{"compound": "Mo2TiN3", "space_group": "P63/mmc, no. 194", "method": "DFT (LDA)", "remark": "doubtful: it includes the strain energy of another functional's geometry", "ΔE vs. P-3m1 order [meV per atom]": -3.884}
{"compound": "ZnMgO2", "space_group": "P3m1, no. 156", "method": "DFT (LDA)", "remark": "doubtful: it includes the strain energy of another functional's geometry", "ΔE vs. P-3m1 order [meV per atom]": -1.152}
{"compound": "Mo2HfN3", "space_group": "P-6m2, no. 187", "method": "DFT (LDA)", "remark": "doubtful: it includes the strain energy of another functional's geometry", "ΔE vs. P-3m1 order [meV per atom]": 16.68}
{"compound": "Zr2CN", "space_group": "P3m1", "method": "PET-OMAD-S (machine-learned potential)", "ΔE vs. P-3m1 order [meV per atom]": -22.95}
{"compound": "Mo3WN4", "space_group": "P3m1, no. 156", "system": "6% unlike-species pairs, P3m1 ordering", "method": "MACE-MPA-0 (machine-learned potential)", "ΔE vs. P-3m1 order [meV per atom]": 2.387}
{"compound": "TiNbAlC", "space_group": "P-6m2", "system": "P-6m2 order with 0% unlike pairs", "method": "SCAN", "remark": "doubtful: it includes the strain energy of another functional's geometry", "ΔE vs. P-3m1 order [meV per atom]": 2.647}
{"compound": "ZrMo2N3", "space_group": "P-6m2, no. 187", "method": "DFT-r2SCAN", "remark": "doubtful: it includes the strain energy of another functional's geometry", "ΔE vs. P-3m1 order [meV per atom]": -10.32}
{"compound": "GaAlCu2O4", "space_group": "P-31m, no. 162", "method": "SCAN", "remark": "doubtful: it includes the strain energy of another functional's geometry", "ΔE vs. P-3m1 order [meV per atom]": -5.151}